| crystal | system | method | remark | segregation energy from a substitutional site in bulk Mo (negative if bound) (most stable site) [eV] |
|---|---|---|---|---|
| Mo(Sn) Σ3 (111)/[11̄0] symmetric tilt grain boundary, bcc Mo host with Sn at the boundary | A = 0.69 nm² per solute | DFT-r2SCAN | this method missed its lab check | -1.13 |